Computed values

At the r²SCAN+D4 level, cubic As$_2$O$_3$Te$_2$Cl$_8$ [P-43m] shows a theoretical least direct gap of 2.91 eV.
At the HSE06 hybrid DFT level, Li3AgSe2 [Ibam] shows a theoretical least direct gap of 3.16 eV, a density of 4.00 g/cm³ and an energy above competing phases of 12 meV/atom.
According to GGA-PBEsol, trigonal SrCa$_2$Bi$_2$ intermetallic [P-3m1] has a theoretical least direct gap of 0.89 eV.
At the HSE06 hybrid DFT level, cubic Rb$_2$LiScCl$_6$ (rubidium lithium scandium chloride) [Fm-3m] shows a theoretical least direct gap of 5.35 eV.